Task: estimate the r2SCAN result for W2IrPt (Pmm2) (-2.25% biaxial strain in the (100) plane).
Answer: maximum distance from Pt to its first-shell neighbors 2.805 angstrom and perpendicular strain ε⊥ along the (100) normal 1.706 %

Task: estimate the PBEsol result for monoclinic Ta3PtSi4 (Pm) (+2% isotropic strain within the (001) plane).
Answer: maximum distance from Pt to its first-shell neighbors 2.414 angstrom and perpendicular strain ε⊥ along the (001) normal -2.783 %

Task: estimate the r2SCAN result for orthorhombic Pt2GeSi (Pmc21) (-1.5% isotropic strain within the (001) plane).
Answer: maximum distance from Pt to its first-shell neighbors 3.009 angstrom and perpendicular strain ε⊥ along the (001) normal 1.670 %

Task: estimate the PBEsol result for orthorhombic Fe7Pt8Ni (Cmmm) (at p = 4 GPa).
Answer: maximum distance from Pt to its first-shell neighbors 2.680 angstrom and (V − V0)/V0 -1.640 %